Computed values

β-Ga2O3 (C2/m), Sb on Ga's site, on the Ga site with 6 O neighbours at a mean 2.00 Å, net spin 1 μB at charge +1 and 0 μB at charge 0
functional: r²SCAN
remark: one charge is never the lowest (negative U); such energies were too low in their lab check
vertical photoionization energy for electron emission from charge state 0: 1.60 eV

monoclinic ZrO2 (P21/c, monoclinic), C atom occupying an O lattice site, O site in a shell of 3 Zr, mean radius 2.09 Å, charge states +5 and +4 with net moments of 1 μB and 0 μB respectively, the +5 state being metastable
functional: DD-r2SCAN
remark: it has rearranged away from the named sites; one charge is never the lowest (negative U); the host also self-traps holes; such values missed their lab check
vertical excitation energy from the VBM to the defect level, initial charge state +5: 3.59 eV

monoclinic HfO2, complex formed by an O self-interstitial and a H interstitial, μ_tot(q = +2) = 1 μB, μ_tot(q = +1) = 0 μB, q = +1 in a metastable atomic configuration
functional: DD-r2SCAN
remark: the pair isn't bound at some charges; one charge is only metastable; the host also self-traps holes; such values missed their lab check
vertical excitation energy from the VBM to the defect level, initial charge state +2: 2.99 eV

alpha-quartz SiO2 (P3221), B on Si's site next to interstitial Cu, net spin 0 μB at charge 0 and 1 μB at charge -1
functional: HSE
remark: one charge is never the lowest (negative U); such energies were too low in their lab check
vertical photoionization energy for electron emission from charge state -1: 3.64 eV
Eem for hole capture at q = -1 (vertical, if radiative): 4.18 eV